Q: What does the RPA on the rivals' mixture (on r²SCAN's orbitals) give for trigonal Hf2 N3 Y1 [No. 164]?
A: The RPA energy with respect to decomposition products is 17 meV/atom.